At the DFT (PBEsol) level, V_Te⁰ in cubic ZnTe (supercell of 32 atoms) shows a mean outward relaxation of the nearest neighbours around the defect of -0.118 Å and a maximum change in position of a host atom of 1.066 Å.

According to DFT (PBE), Si_Ni⁰ in tetragonal PtNiSi [#119] (supercell of 24 atoms) has a mean outward relaxation of the nearest neighbours around the defect of 0.059 Å and a maximum change in position of a host atom of 0.059 Å.